compound  case  theory  remark  result
SnSe2 monolayer supported on a polar α-In2Se3-like Al2Se3 monolayer  1×1 on 1×1 supercell, polar layer strained to match, polarization pointing away from SnSe2, which sits on the sixfold-coordinated side  r²SCAN+rVV10  not checked against measurements  valence band offset (VBO) of SnSe2 measured upward from the polar layer's valence band edge 0.713 eV; SnSe2 VBM with respect to the vacuum level below the polar layer -4.402 eV; CB offset of SnSe2 measured from the polar layer's CB edge -0.310 eV; SnSe2 CB edge vs. vacuum below the polar layer -3.284 eV
H-MoTe2 monolayer on a polar monolayer of CuGaP2Se6  √3×√3 on 1×1 cells, rotated by 30°, the polar layer strained to fit, the polar layer's dipole towards H-MoTe2, which lies on its side with the Cu  rev-vdW-DF2  not checked against measurements; the polarity is only the starting one, as the polar layer doesn't keep both  valence band offset (H-MoTe2's edge minus the polar layer's) -0.058 eV; valence band edge of H-MoTe2 relative to the vacuum below the polar layer -5.060 eV; conduction band offset (H-MoTe2's edge minus the polar layer's) 0.463 eV; conduction band edge of H-MoTe2 relative to the vacuum below the polar layer -3.900 eV